DFT results

1. clean TiN(100), N atom (in H9NSi3; bonded to 3 Si, and to Ti of the surface) of reacted trisilylamine (rearranged), 0.86 nm⁻² coverage: r²SCAN ΔSCF on r²SCAN+rVV10 geometries (remark: its lab check passed, but had no case like this; other products may be lower) N 1s core-level binding energy (CLBE, Fermi-level reference, aligned to one measured peak) 398.20 eV, nitrogen 1s core-electron binding energy shift (ΔCEBE) from the same level in the substrate 0.98 eV, initial-state contribution to the N 1s core-level shift relative to the substrate peak -0.13 eV, final-state component of the N 1s CLS (referenced to the substrate line) 1.11 eV
2. third intermediate in the aqueous cleavage of the Ge-Ge bond of GeF3-GeH3 (a cluster model of germanium) by F⁻, 3 further explicit waters, etchant at 1 mol/L, associative path; at this point: with the bond broken and a new group on the center: B3LYP-D4/C-PCM Ge–Ge distance to the leaving group 4.471 Å, new Ge–O bond length 1.784 Å, angle between the newly bound group and the leaving group at the reaction center 39 degrees
3. amorphous InGaZnO₄ generated with a cooling rate of 270 K/ps, Zn atom (neighbours O at 1.90, 1.91, 1.99 and 2.22 Å; nearest metal Zn at 2.68 Å; 2.7 Å from the defect) at an O vacancy (charge +2; the missing O was bonded to 2 Ga and 1 Zn; nearest metals Ga at 2.1 Å, Ga at 2.7 Å, Zn at 2.7 Å, Ga at 3.4 Å and Zn at 3.9 Å): r2SCAN (remark: such values missed their lab check; a learned potential made the glass) C_Q(⁶⁷Zn) 37.9 MHz, quadrupolar asymmetry 0.83
4. cubic diamond (C), H at an interstitial site, most stable geometry for each charge state: HSE06 (+1/0) charge transition level above the VBM at -1.5% hydrostatic volume change 1.651 eV, (+1/0) charge transition level above the VBM at +1.5% hydrostatic volume change 1.527 eV, defect level (+1/0) above E_v with -2% biaxial strain in the (001) plane, in the energetically preferred orientation 1.606 eV, defect level (+1/0) above E_v with +2% biaxial strain in the (001) plane, in the energetically preferred orientation 1.203 eV, (+1/0) charge transition level above the VBM at -1% strain under uniaxial stress along [110], most favorable defect orientation 1.507 eV, (+1/0) charge transition level above the VBM at +1% strain under uniaxial stress along [110], most favorable defect orientation 1.432 eV
5. rupture of the Si–N bond of SiF₃-N(SiH₃)₂ (a model cluster for silicon nitride) by a water molecule with the aid of ethane-1,2-diamine in aqueous solution, with 3 extra explicit water molecules and 1 M etchant, via an associative route other than the lowest route identified: LC-ωPBE-D3(BJ)/SMD//B3LYP-D4 (remark: this method missed its lab check; ωB97M-V's Si-N barriers are far below those from measured etch rates) activation free energy at 25 °C (largest rise from the reactants or any earlier minimum) 40.4 kJ mol⁻¹
6. V_N near the Si₃N₄/Al₀.₂₅Ga₀.₇₅N interface on the polar faces of Al₀.₂₅Ga₀.₇₅N, 1.2 Å into the amorphous Si3N4 from interface 1, the metal face, (0001), of Al0.25Ga0.75N against Si3N4, total charge +2, reaction: H in the N vacancy → the vacancy + H on a nearby anion: r2SCAN (remark: one path at one site in one model; a higher saddle may be missing; more than one step, with one saddle converged; the products have a lower arrangement; only H's modes are counted, with one too many at the saddle; not checked against measurements) zero-point energy correction to the forward activation energy, with hydrogen 0.069 eV, zero-point correction to the forward migration or reaction barrier for ²H 0.049 eV, ZPE(transition state) − ZPE(final state) for hydrogen -0.026 eV, ZPE correction to the reverse activation energy (D) -0.019 eV, reaction ZPE change, products minus reactants, with ¹H 0.095 eV, ZPE correction to the reaction energy (D) 0.067 eV
7. gas-phase proton-transfer reaction NbCl₅ + HCOOH → Nb(HCOO)Cl₄ + HCl: r²SCAN-D4//ωB97X-D3(BJ) (remark: the same calculation in ωB97M-V missed its lab check on transition metals' reaction enthalpies) ΔH_rxn at 298 K -15.6 kJ mol⁻¹
8. w-AlN, S atom occupying a N lattice site, q = +1, defect density 1×10²⁰ cm⁻³, without phonon-carrier scattering, orientational average: HSE06 (partly with r²SCAN force constants) + T-matrix and Boltzmann transport (remark: the same calculation in r2SCAN missed its lab check on dopants that give free carriers; the defect's scattering is probably a little low) lattice thermal conductivity reduction at room temperature 43 %, additional thermal resistivity at room temperature 2.3 m K/kW
9. C(CH₃)(NCH₃)N(CH₃)SiH ring adsorbed on Ir(111): r²SCAN+rVV10//rev-vdW-DF2 (remark: the same calculation in rev-vdW-DF2 missed its lab check; a bond is so stretched that an adsorbate may be little more than its pieces; some starts fell apart, so it may be short-lived) reaction energy of formation from gaseous CH₄, NH₃, SiH₄ and H₂ 1.99 eV
10. L21 AlNi₂Sc, r²SCAN geometry: PBEsol + Boltzmann transport with a constant mean free path (remark: not checked against measurements) orbital magnetoresistance with the field perpendicular to the current (three-axis average, field × mean free path = 100 T nm) 0.83 %, orbital magnetoresistance with the field perpendicular to the current (three-axis average, field × mean free path = 1000 T nm) 26 %, longitudinal orbital MR (three-axis average, field × mean free path = 100 T nm) 0.23 %, longitudinal orbital MR (three-axis average, field × mean free path = 1000 T nm) 4.8 %
11. gaseous WO3⁺, doublet, cation of: tungsten trioxide: ωB97X-D3(BJ) harmonic frequency ω_1 (of 6 modes, lowest first) 205 cm-1, harmonic frequency ω_2 (of 6 modes, lowest first) 246 cm-1, harmonic frequency ω_3 (of 6 modes, lowest first) 368 cm-1, harmonic frequency ω_4 (of 6 modes, lowest first) 706 cm-1, harmonic frequency ω_5 (of 6 modes, lowest first) 1030 cm-1, harmonic frequency ω_6 (of 6 modes, lowest first) 1115 cm-1
12. monoclinic HfO₂ in P2₁/c, H at an interstitial site, q = 0, S = 1/2, approximately C1 symmetry: PBEsol on HSE06 geometries (remark: this charge is never the stable one) net spin magnetization summed over all H sites 0.54 electrons, net spin magnetization summed over all Hf sites 0.08 electrons, net spin magnetization summed over all O sites 0.37 electrons
13. amorphous InGaZnO_x (In/Ga/Zn molar ratio 5/1/6), H atom (of a hydroxyl; nearest O at 0.971 and 2.73 Å; its O has Zn at 1.99 Å (which has 4 O), Zn at 2.08 Å (4 O), In at 2.35 Å (6 O)) at interstitial H (charge -1; as a hydroxyl; nearest metals Zn at 2.4 Å, Zn at 2.5 Å, In at 2.7 Å, Zn at 2.9 Å and Zn at 3.3 Å): r2SCAN (remark: such values missed their lab check, which had only other elements; a learned potential made the glass; it may ionize in a larger cell; metals trap two of the electrons, and in HSE06 such forms are almost never as stable as charge +1) ²H quadrupole coupling constant C_Q 0.289 MHz, quadrupolar asymmetry 0.01
14. wurtzite AlN with Ca on 4.17% of the cation sites and V on 2.08% of the cation sites, stress-free, one quasi-random Al45Ca2VN48 cell: LDA basal-plane static dielectric constant at fixed strain 8.73, static dielectric tensor component ε_33 at fixed strain 10.49
15. gaseous HfCl(OH), name: chloro(hydroxo)hafnium: binary-encounter-Bethe (BEB) theory on Hartree-Fock orbitals with an ωB97M-V threshold (remark: not checked against measurements; Hartree-Fock's electronic state may differ from DFT's; the spin-orbit correction may lower a closed shell slightly too much) Maxwell-averaged electron ionisation rate coefficient ⟨σv⟩ at T_e = 2 eV 8.5e-16 m³/s, Maxwell-averaged electron ionisation rate coefficient ⟨σv⟩ at T_e = 3 eV 4.5e-15 m³/s, Maxwell-averaged electron ionisation rate coefficient ⟨σv⟩ at T_e = 5 eV 2.1e-14 m³/s, Maxwell-averaged electron ionisation rate coefficient ⟨σv⟩ at T_e = 10 eV 8.5e-14 m³/s
16. adsorbed CHCHCCCH on CoSi(100) (mixed Co/Si termination, 16.2 Si/nm² preadsorbed), periodic surface cell of 1.17 square nanometres: r²SCAN+rVV10//rev-vdW-DF2 (remark: the same calculation in rev-vdW-DF2 missed its lab check on clean surfaces; the surface itself rearranges; the layer rearranges into a lower form than its reference; an adsorbed state may be short-lived; the layer is metastable; the slab's lower magnetic state isn't used) formation energy referenced to gas-phase CH₄ and H₂ 6.87 eV, change in E_ads with respect to the pristine surface (positive = less strongly bound) 0.08 eV